Relaxed structures from a DFT study of interstitial H near the interface of HfO2/SiO2 on Si(110)

They can include metastable forms and reference structures, such as a clean host or a free molecule. Learned potentials proposed many of the starting structures, and made any amorphous part.

A periodic cell (H5Hf34O130Si122, charge +1), relaxed in HSE06:
291
Lattice="10.8885 0 0 0 11.549 0 -0.6497 0.8591 35.8661" pbc="T T T"
Si 2.413 5.851 0.195
Si 8.033 5.998 0.313
Si 1.189 7.905 0.337
Si 6.731 7.976 0.284
Si 2.557 9.859 0.264
Si 6.78 3.96 0.385
Si 7.923 10.04 0.353
Si 6.517 0.381 0.534
Si 8.125 2.049 0.544
Si 2.603 2.137 0.506
Si 1.252 0.225 0.584
Si 1.125 3.941 0.568
Si 3.945 5.961 2.097
Si 5.323 7.906 2.201
Si 3.904 9.796 2.236
Si 5.368 4.065 2.307
Si 9.354 5.978 2.302
Si 10.737 7.915 2.3
Si 9.351 9.855 2.28
Si 5.192 0.205 2.403
Si 9.459 2.099 2.443
Si 3.947 2.179 2.417
Si 10.787 0.172 2.475
Si 10.713 4.057 2.473
Si 2.613 5.986 4.124
Si 6.658 0.185 4.23
Si 8.023 5.993 4.234
Si 1.208 7.888 4.219
Si 6.638 7.894 4.175
Si 2.585 9.791 4.211
Si 8.012 9.809 4.214
Si 1.27 0.186 4.328
Si 8 2.119 4.272
Si 2.562 2.159 4.314
Si 1.229 4.09 4.329
Si 6.677 4.07 4.26
Si 5.294 0.199 6.124
Si 3.944 5.978 6.096
Si 5.306 7.892 6.111
Si 3.953 9.811 6.137
Si 9.382 9.813 6.141
Si 10.739 0.199 6.177
Si 3.957 2.138 6.208
Si 9.385 2.134 6.187
Si 5.308 4.062 6.175
Si 10.742 4.067 6.237
Si 9.375 5.982 6.161
Si 10.753 7.889 6.154
Si 1.246 0.21 8.047
Si 6.654 0.21 8.019
Si 6.646 7.888 8.038
Si 2.6 2.136 8.144
Si 8.017 2.14 8.109
Si 6.647 4.052 8.119
Si 2.605 5.96 8.054
Si 8.014 5.97 8.074
Si 1.251 7.886 8.054
Si 2.586 9.822 8.067
Si 8.003 9.817 8.057
Si 1.236 4.052 8.153
Si 9.43 5.963 9.948
Si 5.261 7.888 9.941
Si 9.434 9.816 9.929
Si -0.162 11.768 9.888
Si 5.268 11.756 9.898
Si 9.414 2.158 10.021
Si 3.925 5.937 10.019
Si -0.118 7.891 9.952
Si 3.922 9.824 10.018
Si 3.908 2.136 10.128
Si 5.306 4.031 10.076
Si -0.099 4.059 10.104
Si 6.786 11.736 11.642
Si 6.751 7.907 11.736
Si 8.062 5.981 11.822
Si 8.11 9.816 11.848
Si 1.157 11.762 11.774
Si 1.226 7.871 11.873
Si 2.504 9.845 11.937
Si 8.076 2.107 11.959
Si 6.745 4.058 11.965
Si 2.565 5.96 11.965
Si 2.476 2.141 12.08
Si 1.099 4.053 12.182
Si 5.35 11.791 13.392
Si 5.424 8.102 13.592
Si 4.07 9.926 13.68
Si -0.123 11.712 13.693
Si 4.065 2.058 13.827
Si 9.259 6.001 13.807
Si -0.136 7.807 13.762
Si 9.461 9.728 13.804
Si 5.493 3.851 13.949
Si 3.844 6.423 13.895
Si 9.224 1.902 14.05
Si 10.438 4.003 14.133
O 4.644 5.125 14.474
H 6.207 11.875 14.573
O 1.212 11.84 14.706
H 8.283 6.203 14.916
O 6.316 8.424 14.938
H 2.891 6.813 14.955
O 0.721 7.842 15.189
O 8.684 9.48 15.247
O 8.232 1.443 15.339
O 3.837 9.826 15.324
O 6.187 3.372 15.402
O 4.016 1.929 15.546
O 0.232 4.211 15.651
Si 7.239 9.264 15.94
O 6.789 10.81 16.276
Si 1.2 11.534 16.279
Si 5.17 2.655 16.442
O 0.34 10.175 16.447
Si 7.592 0.627 16.57
Si 0.851 8.643 16.566
Si 3.403 9.905 16.855
O 0.474 1.181 17.014
O 2.621 11.317 16.997
O 2.379 8.663 17.095
Si -0.168 4.503 17.177
O 9.365 5.385 17.33
O 7.198 8.458 17.319
O 6.295 1.58 17.351
O 4.513 3.503 17.609
O -0.088 8.022 17.69
O 8.679 11.92 17.701
O 10.383 3.185 18.041
O 1.022 5.268 17.961
O 4.48 9.876 18.067
Si 0.446 1.95 18.408
O 7.024 5.88 18.627
Si 8.613 5.748 18.692
O 1.908 2.342 19.002
Si 6.41 1.822 19.144
O 8.955 7.314 19.171
Hf 6.824 7.931 19.157
Si 10.446 8.004 19.241
O 7.219 3.168 19.273
Hf 3.613 3.704 19.384
Hf 9.083 11.152 19.484
O -0.123 1.019 19.637
Si 1.222 5.556 19.566
Si 4.184 9.458 19.63
O 2.814 5.569 19.747
O 4.747 7.889 19.65
O 4.941 1.985 19.817
O 7.691 9.639 19.813
O 7.162 0.584 19.858
O 0.572 6.995 19.977
O 10.337 9.453 19.951
O 8.96 4.949 20.057
O 2.705 9.795 20.125
O 0.559 4.393 20.457
O 4.982 4.776 20.526
Hf 6.964 4.562 20.711
O 5.204 10.105 20.7
O 6.68 6.716 20.995
Hf 1.589 1.451 21.083
O 2.991 2.942 21.141
Hf 4.479 6.655 21.441
O 8.964 11.328 21.479
Hf 6.866 10.744 21.571
O 3.146 12.026 21.821
Hf 10.078 4.664 21.91
Hf 4.572 2.099 22.034
O 6.383 3.048 22.032
O 3.075 7.974 22.021
O 0.683 11.201 21.975
O 9.531 7.465 22.09
Hf 2.471 9.993 22.147
Hf 9.974 9.448 22.212
O 8.054 5.037 22.493
O 7.754 9.205 22.526
O 5.643 11.988 22.624
O 9.434 2.893 22.688
O 1 2.159 22.824
O 3.372 5.586 22.788
Hf 7.721 7.126 22.803
O 0.924 8.789 22.932
O 0.493 5.554 22.978
O 5.596 7.401 23.096
Hf 10.12 0.899 23.258
Hf 1.756 6.979 23.453
O 3.728 2.912 23.733
Hf 7.556 2.918 23.749
O 3.775 10.012 23.763
O 8.226 1.012 23.902
O 9.731 10.501 23.856
O 5.957 4.691 24.44
Hf 3.992 4.866 24.547
Hf 4.872 8.485 24.635
O 6.284 10.109 24.63
Hf 4.964 11.66 24.595
O 8.316 6.732 24.739
O 6.02 1.876 24.78
Hf 1.901 2.302 24.757
O 3.323 7.109 24.819
O 0.188 1.145 25.012
O 3.13 0.779 25.262
O 2.071 4.285 25.277
O 0.679 6.801 25.351
Hf 8.267 10.526 25.44
O 7.927 3.524 25.641
Hf 7.133 5.448 26.015
O 5.842 7.082 25.999
O 9.699 9.205 25.979
Hf 9.791 7.327 26.112
O 8.895 12.014 26.483
O 4.501 9.234 26.599
O 5.265 11.81 26.641
Hf 6.417 2.348 26.74
O 3.875 5.422 26.66
Hf 1.734 5.68 26.823
O 1.59 2.049 26.892
O 7.355 9.834 27.092
Hf -0.099 12.069 27.067
O 4.393 2.567 27.208
O 8.576 6.135 27.314
Hf 3.243 0.804 27.424
O 6.209 4.282 27.399
O 1.729 10.838 27.387
Hf 4.445 7.338 27.476
O 0.134 4.669 27.582
O 2.437 7.548 27.609
Hf 5.708 10.203 27.933
O -0.126 7.41 27.966
Hf 1.109 9.042 28.283
Hf 4.389 4.188 28.442
O 6.832 1.666 28.51
O -0.427 1.759 28.493
O 2.45 4.554 28.479
O -0.503 10.453 28.495
Hf 1.027 3.051 28.724
O 5.332 8.505 28.945
Hf 9.755 5.679 28.988
O 4.89 6.066 29.04
O 4.286 11.44 29.013
O 2.63 1.833 29.265
O 8.245 4.631 29.738
O 8.046 11.315 29.652
Si 9.506 10.658 29.854
Si 7.313 1.175 29.961
O 0.185 4.361 30.14
O 1.733 8.954 30.084
O 4.667 3.3 30.337
O 9.199 9.201 30.377
Hf 4.103 1.143 30.599
O 8.332 2.205 30.642
O 9.717 6.768 30.632
Hf 5.348 7.225 30.656
O 6.027 0.914 30.892
O -0.474 11.501 30.879
Si 8.166 3.753 31.084
O 7.208 7.569 31.051
Si 8.769 7.917 31.227
O 3.981 8.403 31.387
Si 2.389 8.491 31.508
O 0.422 2.329 31.624
Si 0.047 3.911 31.711
Si 5.185 4.053 31.735
O 4.825 5.599 31.717
O 6.782 3.911 31.888
O 1.792 7.047 31.927
Si -0.217 0.914 32.134
O 9.386 4.098 32.114
O 3.305 11.776 32.132
O 1.105 4.663 32.667
O 1.986 9.525 32.665
O 4.428 3.121 32.845
O 8.988 8.315 32.777
O 9.299 1.131 32.951
Si 2.285 11.035 33.145
O 0.877 11.811 33.106
Si 1.292 6.196 33.195
O -0.176 6.615 33.687
Si 9.587 7.671 34.107
Si 8.985 1.158 34.527
Si 4.375 3.07 34.475
O 2.279 6.407 34.484
O 2.747 10.938 34.707
O 8.434 6.883 34.916
O 8.196 11.34 34.914
O 5.065 1.701 35.011
O 8.174 2.499 34.954
O 2.84 3.075 34.974
O 5.138 4.416 34.982
O -0.617 8.824 35.013
H 5.181 8.803 34.959
O -0.486 1.247 35.254
H -0.473 4.622 35.301

A periodic cell (H5Hf34O130Si122, net moment 1 μB), relaxed in HSE06:
291
Lattice="10.8885 0 0 0 11.549 0 -0.6497 0.8591 35.8661" pbc="T T T"
Si 2.423 5.866 0.161
Si 6.736 7.986 0.242
Si 2.563 9.87 0.25
Si 6.783 3.968 0.345
Si 8.036 6.007 0.277
Si 1.196 7.918 0.32
Si 7.929 10.045 0.324
Si 6.523 0.384 0.51
Si 2.609 2.144 0.461
Si 8.125 2.055 0.511
Si 1.133 3.948 0.497
Si 1.254 0.235 0.556
Si 3.957 5.978 2.057
Si 5.332 7.921 2.16
Si 3.913 9.81 2.212
Si 9.356 9.866 2.25
Si 5.378 4.081 2.262
Si 9.357 5.994 2.262
Si 10.744 7.928 2.277
Si 5.205 0.215 2.382
Si 10.79 0.182 2.443
Si 9.462 2.11 2.406
Si 3.963 2.19 2.359
Si 10.714 4.069 2.39
Si 2.625 6.004 4.077
Si 6.646 7.91 4.133
Si 6.669 0.197 4.215
Si 8.008 2.132 4.241
Si 2.573 2.175 4.239
Si 1.24 4.107 4.227
Si 6.687 4.086 4.212
Si 8.031 6.012 4.194
Si 1.222 7.904 4.189
Si 2.595 9.809 4.183
Si 8.024 9.822 4.186
Si 1.282 0.204 4.286
Si 5.31 0.214 6.116
Si 10.76 0.215 6.137
Si 3.966 2.151 6.125
Si 5.314 4.08 6.116
Si 10.754 4.086 6.116
Si 3.947 6 6.056
Si 9.392 6.006 6.111
Si 5.31 7.914 6.064
Si 10.775 7.908 6.125
Si 3.963 9.831 6.107
Si 9.411 9.831 6.102
Si 9.4 2.147 6.151
Si 1.258 0.211 8.011
Si 6.685 0.215 8.015
Si 2.607 2.145 8.039
Si 1.245 4.066 8.006
Si 6.673 4.074 8.04
Si 2.612 5.986 8.019
Si 8.015 6.012 8.013
Si 1.258 7.92 8.039
Si 6.666 7.935 7.974
Si 2.613 9.838 8.046
Si 8.037 9.836 8.013
Si 8.036 2.152 8.084
Si -0.149 4.098 9.875
Si 4.009 5.998 9.94
Si 9.431 6.025 9.878
Si -0.111 7.939 9.947
Si 5.322 7.938 9.893
Si 9.379 9.834 9.948
Si -0.162 11.746 9.851
Si 5.323 11.751 9.918
Si 3.965 2.128 9.963
Si 9.431 2.136 10.001
Si 5.341 4.049 9.98
Si 3.937 9.848 10.012
Si 1.347 4.174 11.613
Si 2.454 2.169 11.77
Si 6.87 4.028 11.794
Si 8.117 5.992 11.787
Si 6.724 7.879 11.761
Si 1.121 11.781 11.756
Si 6.686 11.774 11.814
Si 2.67 6.059 11.871
Si 1.253 7.905 11.869
Si 8.047 9.827 11.906
Si 8.121 2.064 11.973
Si 2.525 9.885 11.955
H 0.333 3.66 13.308
Si 5.392 4.101 13.53
Si 5.159 0.431 13.565
Si 3.852 2.353 13.578
Si 5.379 8.001 13.659
Si 4.097 9.926 13.735
Si -0.163 11.728 13.705
Si 4.088 6.001 13.764
Si 9.266 5.988 13.823
Si -0.077 7.769 13.787
Si 9.472 9.682 13.824
Si 9.102 1.838 14.183
Si 10.196 3.912 14.413
O 1.185 11.875 14.691
H 5.901 0.655 14.805
H 8.246 6.303 14.861
O 6.326 8.292 14.967
O 3.289 2.785 15.099
O 5.618 3.973 15.206
O 3.485 5.476 15.24
O 0.801 7.806 15.206
O 8.69 9.374 15.25
O 8.112 1.354 15.416
O 3.835 9.74 15.363
Si 4.082 4.043 15.828
O 0.158 4.164 15.805
Si 7.234 9.193 15.942
O 6.738 10.722 16.183
Si 1.203 11.542 16.258
O 0.386 10.154 16.398
Si 0.89 8.628 16.583
Si 7.522 0.51 16.678
Si 3.414 9.925 16.89
O 2.65 11.356 16.937
O 0.453 1.153 17.037
O 2.393 8.689 17.176
Si -0.193 4.472 17.329
O 3.99 3.94 17.42
O 9.354 5.372 17.422
O 7.191 8.438 17.355
O 6.471 1.381 17.571
O -0.064 8.027 17.714
O 8.722 11.607 17.668
O 1.014 5.236 18.078
O 4.482 9.929 18.108
O 10.354 3.141 18.165
Si 0.444 1.903 18.441
O 7.015 5.889 18.686
Si 8.601 5.767 18.767
O 1.901 2.304 19.031
Si 6.482 1.802 19.142
O 8.958 7.338 19.199
Hf 6.818 7.944 19.197
Hf 3.622 3.72 19.349
Si 10.458 8.007 19.265
O 7.27 3.17 19.359
Hf 9.09 11.126 19.524
O -0.119 0.97 19.67
Si 1.223 5.554 19.672
O 4.744 7.924 19.679
Si 4.194 9.499 19.666
O 4.973 2.067 19.77
O 2.81 5.583 19.876
O 7.681 9.627 19.899
O 7.237 0.625 20.01
O 0.564 7 20.033
O 10.347 9.442 19.999
O 8.96 4.994 20.139
O 2.707 9.816 20.152
O 0.547 4.39 20.55
O 4.986 4.782 20.512
O 5.208 10.142 20.744
Hf 6.958 4.553 20.75
O 6.662 6.728 21.035
Hf 1.588 1.461 21.096
O 2.971 2.956 21.138
Hf 4.451 6.647 21.429
Hf 6.882 10.769 21.628
O 9.004 11.284 21.559
O 3.149 12.038 21.823
Hf 4.558 2.114 21.997
Hf 10.057 4.685 21.981
O 3.062 7.976 22.042
O 0.698 11.205 22.019
O 6.359 3.066 22.084
O 9.514 7.445 22.136
Hf 2.459 10.002 22.165
Hf 9.962 9.435 22.265
O 8.028 5.032 22.556
O 7.766 9.213 22.618
O 5.628 12.018 22.647
O 9.421 2.896 22.739
O 0.988 2.165 22.841
O 3.373 5.589 22.813
Hf 7.696 7.128 22.837
O 0.488 5.563 23.043
O 0.922 8.788 22.968
O 5.573 7.402 23.123
Hf 10.113 0.888 23.262
Hf 1.759 6.988 23.48
O 3.732 2.906 23.735
Hf 7.546 2.912 23.776
O 3.756 10.024 23.782
O 8.204 0.982 23.903
O 9.772 10.503 23.919
O 5.954 4.685 24.481
Hf 3.991 4.852 24.551
Hf 4.856 8.499 24.641
O 6.255 10.132 24.646
Hf 4.937 11.684 24.594
O 6.028 1.873 24.828
Hf 1.886 2.312 24.752
O 8.31 6.714 24.773
O 3.313 7.117 24.856
O 0.175 1.166 25.028
O 3.103 0.792 25.27
O 2.071 4.291 25.288
O 0.675 6.823 25.387
Hf 8.248 10.549 25.429
O 7.927 3.522 25.671
Hf 7.126 5.449 26.039
O 5.846 7.094 26.018
O 9.643 9.196 26.005
Hf 9.775 7.328 26.136
O 8.883 12.031 26.487
O 4.481 9.236 26.612
O 3.881 5.422 26.671
O 5.214 11.811 26.651
Hf 6.424 2.349 26.767
Hf 1.738 5.689 26.823
O 1.584 2.068 26.901
O 7.336 9.886 27.104
Hf -0.114 12.088 27.066
O 4.394 2.575 27.224
O 8.565 6.142 27.348
Hf 3.23 0.816 27.428
O 6.22 4.276 27.439
O 1.722 10.849 27.386
Hf 4.441 7.346 27.479
O 0.13 4.69 27.587
O 2.429 7.551 27.624
Hf 5.683 10.222 27.934
O -0.145 7.434 27.999
Hf 1.109 9.053 28.28
Hf 4.383 4.2 28.442
O 6.822 1.6 28.52
O -0.437 1.777 28.497
O 2.443 4.572 28.491
O -0.504 10.471 28.488
Hf 1.025 3.063 28.717
Hf 9.76 5.693 28.999
O 4.891 6.077 29.048
O 5.324 8.515 28.95
O 4.269 11.453 29.031
O 2.624 1.855 29.28
O 8.06 11.3 29.717
O 8.248 4.64 29.75
Si 9.531 10.662 29.861
Si 7.312 1.159 29.982
O 0.183 4.363 30.144
O 1.754 8.986 30.077
O 4.689 3.312 30.328
O 9.268 9.193 30.375
Hf 4.102 1.16 30.602
O 8.327 2.211 30.636
Hf 5.359 7.242 30.65
O 9.722 6.756 30.667
O 6.025 0.917 30.917
O -0.431 11.507 30.872
O 7.221 7.603 31.03
Si 8.172 3.756 31.088
Si 8.785 7.928 31.224
O 3.997 8.418 31.396
Si 2.404 8.507 31.495
O 0.443 2.337 31.64
Si 0.054 3.916 31.713
Si 5.2 4.063 31.725
O 4.845 5.609 31.719
O 6.793 3.916 31.901
O 1.806 7.056 31.892
Si -0.196 0.918 32.131
O 9.394 4.088 32.124
O 3.305 11.782 32.13
O 1.11 4.68 32.661
O 1.99 9.526 32.664
O 4.432 3.115 32.816
O 8.978 8.344 32.775
O 9.306 1.127 32.926
Si 2.293 11.036 33.142
O 0.883 11.811 33.118
Si 1.305 6.219 33.166
O -0.158 6.654 33.659
Si 9.594 7.693 34.092
Si 4.376 3.067 34.444
Si 8.984 1.164 34.5
O 2.296 6.436 34.45
O 2.765 10.939 34.7
O 8.167 2.504 34.918
O 2.835 3.07 34.923
O 5.136 4.415 34.948
O 8.451 6.882 34.892
H 5.188 8.82 34.915
O 8.199 11.344 34.885
O 5.062 1.7 34.991
O -0.618 8.845 35.005
O -0.491 1.265 35.233
H -0.433 4.627 35.206

A periodic cell (H5Hf34O130Si122, charge -1), relaxed in HSE06:
291
Lattice="10.8885 0 0 0 11.549 0 -0.6497 0.8591 35.8661" pbc="T T T"
Si 2.409 5.857 0.169
Si 8.025 5.993 0.286
Si 1.181 7.907 0.324
Si 6.721 7.97 0.254
Si 2.551 9.859 0.251
Si 7.913 10.033 0.328
Si 6.768 3.956 0.353
Si 6.506 0.373 0.509
Si 8.11 2.042 0.516
Si 2.597 2.131 0.464
Si 1.121 3.937 0.506
Si 1.239 0.222 0.559
Si 3.939 5.96 2.069
Si 5.317 7.902 2.174
Si 3.897 9.791 2.216
Si 5.361 4.061 2.268
Si 9.345 5.974 2.268
Si 10.73 7.911 2.281
Si 9.339 9.848 2.255
Si 5.19 0.197 2.383
Si 10.776 0.164 2.447
Si 9.447 2.091 2.408
Si 3.943 2.17 2.367
Si 10.703 4.049 2.402
Si 2.605 5.98 4.092
Si 6.63 7.886 4.149
Si 6.653 0.174 4.218
Si 7.996 2.108 4.245
Si 1.22 4.082 4.25
Si 6.672 4.062 4.217
Si 8.018 5.988 4.201
Si 1.201 7.882 4.199
Si 2.578 9.785 4.188
Si 8.008 9.799 4.194
Si 1.26 0.177 4.296
Si 2.554 2.15 4.253
Si 5.293 0.185 6.119
Si 3.95 2.122 6.139
Si 5.299 4.051 6.122
Si 10.737 4.056 6.146
Si 3.932 5.971 6.069
Si 9.372 5.976 6.124
Si 5.294 7.884 6.082
Si 10.755 7.88 6.138
Si 3.946 9.801 6.112
Si 9.379 9.799 6.123
Si 10.74 0.181 6.152
Si 9.382 2.117 6.158
Si 1.231 4.034 8.035
Si 6.654 4.039 8.047
Si 2.598 5.95 8.033
Si 7.997 5.977 8.027
Si 1.244 7.884 8.049
Si 6.628 7.884 8.011
Si 7.999 9.798 8.039
Si 1.247 11.726 8.023
Si 6.651 11.736 8.028
Si 2.594 2.116 8.056
Si 8.015 2.115 8.085
Si 2.602 9.8 8.054
Si -0.138 4.069 9.922
Si 9.423 5.981 9.881
Si 5.287 7.858 9.947
Si -0.172 11.721 9.861
Si 5.279 11.73 9.93
Si 3.915 2.115 10.011
Si 9.423 2.118 9.984
Si 5.329 4.012 9.992
Si 3.942 5.922 9.997
Si -0.121 7.898 9.958
Si 3.935 9.797 10.017
Si 9.376 9.8 9.951
Si 2.38 2.195 11.823
Si 6.891 4.005 11.785
Si 8.185 5.942 11.841
Si 6.747 7.811 11.787
Si 1.143 11.741 11.751
Si 6.686 11.745 11.788
Si 2.541 5.911 11.916
Si 1.254 7.856 11.875
Si 2.523 9.837 11.94
Si 8.028 9.787 11.894
Si 8.123 2.027 11.957
Si 0.997 4.071 11.95
Si 5.169 0.418 13.536
Si 5.406 4.096 13.51
Si 3.861 2.339 13.585
Si 4.063 5.975 13.745
Si 5.38 7.985 13.663
Si 4.102 9.914 13.709
Si -0.162 11.641 13.674
Si 9.454 5.793 13.821
Si -0.093 7.72 13.777
Si 9.47 9.622 13.787
Si 9.24 1.872 14.075
Si -0.13 3.76 14.204
H 1.084 2.878 14.343
O 1.185 11.721 14.68
H 5.93 0.637 14.768
H 8.429 6.087 14.876
O 6.311 8.331 14.979
O 3.403 2.728 15.157
O 5.677 3.999 15.184
O 3.506 5.444 15.242
O 0.786 7.867 15.201
O 8.715 9.335 15.239
O 3.844 9.748 15.345
O 8.243 1.463 15.377
Si 4.153 4.035 15.825
O 0.186 4.377 15.768
Si 7.253 9.235 15.919
O 6.838 10.795 16.139
Si 1.196 11.527 16.263
O 0.352 10.172 16.536
Si 7.613 0.603 16.608
Si 0.879 8.64 16.597
Si 3.415 9.925 16.864
O 2.65 11.351 16.936
O 0.501 1.209 16.986
O 2.397 8.691 17.162
Si -0.178 4.553 17.279
O 4.073 3.973 17.427
O 9.361 5.433 17.446
O 7.182 8.508 17.355
O 6.542 1.454 17.518
O 8.777 11.685 17.646
O -0.038 7.991 17.737
O 10.377 3.196 18.099
O 1.021 5.278 18.104
O 4.491 9.933 18.081
Si 0.462 1.963 18.386
O 7.017 5.932 18.701
Si 8.605 5.808 18.778
O 1.915 2.36 19.005
Si 6.509 1.849 19.093
O 8.951 7.381 19.221
Hf 6.825 7.992 19.179
Hf 3.626 3.756 19.322
Si 10.465 8.023 19.278
O 7.283 3.218 19.356
Hf 9.118 11.172 19.486
O -0.096 1.026 19.628
Si 4.197 9.52 19.637
O 4.994 2.099 19.735
Si 1.218 5.575 19.689
O 4.742 7.944 19.673
O 2.81 5.617 19.9
O 7.704 9.674 19.881
O 7.258 0.667 19.968
O 10.363 9.471 19.994
O 0.545 7.012 20.08
O 2.713 9.833 20.136
O 8.961 5.038 20.156
O 4.986 4.805 20.514
O 0.551 4.399 20.566
Hf 6.958 4.59 20.748
O 5.221 10.174 20.7
O 6.649 6.76 21.042
Hf 1.586 1.508 21.062
O 2.98 2.983 21.122
Hf 4.441 6.669 21.405
O 9.016 11.33 21.536
Hf 6.894 10.809 21.578
O 3.146 12.066 21.784
Hf 4.567 2.132 21.956
Hf 10.054 4.721 21.981
O 3.058 8.005 22.038
O 0.697 11.241 21.998
O 6.363 3.089 22.076
O 9.505 7.482 22.146
Hf 2.453 10.036 22.139
Hf 9.957 9.468 22.242
O 8.021 5.064 22.565
O 7.752 9.255 22.595
O 5.63 12.037 22.625
O 9.421 2.929 22.739
O 0.988 2.19 22.826
O 3.364 5.619 22.81
Hf 7.681 7.166 22.829
O 0.484 5.6 23.045
O 0.916 8.825 22.954
O 5.562 7.43 23.126
Hf 10.11 0.915 23.237
Hf 1.756 7.027 23.468
O 3.733 2.919 23.715
Hf 7.545 2.942 23.766
O 3.751 10.058 23.762
O 8.204 1.012 23.891
O 9.763 10.532 23.901
O 5.945 4.706 24.476
Hf 3.981 4.86 24.53
Hf 4.837 8.528 24.627
O 6.243 10.157 24.648
Hf 4.937 11.712 24.571
Hf 1.883 2.325 24.73
O 6.028 1.897 24.82
O 8.293 6.75 24.773
O 3.294 7.153 24.858
O 0.173 1.181 25.012
O 3.101 0.809 25.258
O 2.063 4.302 25.273
O 0.659 6.846 25.387
Hf 8.242 10.575 25.409
O 7.92 3.549 25.668
Hf 7.113 5.477 26.028
O 5.833 7.118 26.013
O 9.644 9.228 25.993
Hf 9.761 7.357 26.129
O 8.874 12.053 26.475
O 4.464 9.257 26.606
O 5.206 11.831 26.639
O 3.87 5.438 26.657
Hf 6.418 2.373 26.757
Hf 1.73 5.704 26.802
O 1.577 2.082 26.887
Hf -0.121 12.103 27.048
O 7.331 9.905 27.09
O 4.386 2.591 27.218
O 8.553 6.162 27.342
Hf 3.224 0.832 27.412
O 6.209 4.299 27.431
O 1.711 10.865 27.376
Hf 4.425 7.366 27.465
O 0.12 4.712 27.576
O 2.411 7.564 27.618
Hf 5.676 10.239 27.916
O -0.168 7.462 27.998
Hf 1.095 9.069 28.272
Hf 4.372 4.218 28.431
O 6.817 1.621 28.51
O -0.447 1.793 28.48
O 2.433 4.588 28.478
O -0.517 10.486 28.482
Hf 1.016 3.078 28.701
O 5.315 8.532 28.939
Hf 9.748 5.71 28.987
O 4.874 6.096 29.036
O 4.26 11.469 29.02
O 2.61 1.868 29.271
O 8.237 4.655 29.741
O 8.048 11.316 29.709
Si 9.519 10.677 29.856
Si 7.301 1.176 29.972
O 0.17 4.37 30.134
O 1.737 8.992 30.071
O 4.672 3.326 30.32
O 9.254 9.212 30.382
Hf 4.087 1.173 30.593
O 8.316 2.224 30.63
Hf 5.346 7.257 30.637
O 9.708 6.771 30.656
O 6.011 0.935 30.904
O -0.443 11.524 30.864
O 7.208 7.617 31.018
Si 8.159 3.771 31.079
Si 8.771 7.941 31.221
O 3.981 8.427 31.385
Si 2.387 8.514 31.489
O 0.424 2.347 31.642
Si 0.041 3.927 31.704
Si 5.184 4.074 31.719
O 4.834 5.622 31.708
O 6.779 3.929 31.89
O 1.792 7.065 31.893
Si -0.212 0.926 32.13
O 9.38 4.105 32.114
O 3.294 11.791 32.123
O 1.102 4.687 32.649
O 1.976 9.537 32.654
O 4.42 3.124 32.812
O 8.959 8.341 32.775
O 9.289 1.123 32.927
Si 2.282 11.044 33.139
O 0.873 11.821 33.11
Si 1.29 6.223 33.166
O -0.178 6.649 33.648
Si 9.576 7.686 34.093
Si 4.366 3.063 34.443
Si 8.969 1.152 34.503
O 2.278 6.435 34.451
O 2.75 10.938 34.695
O 8.154 2.493 34.919
O 2.825 3.062 34.923
O 5.127 4.41 34.946
O 8.433 6.875 34.89
H 5.176 8.8 34.924
O 8.182 11.332 34.883
O 5.054 1.694 34.981
O -0.629 8.835 35.002
O -0.504 1.246 35.231
H -0.445 4.62 35.213
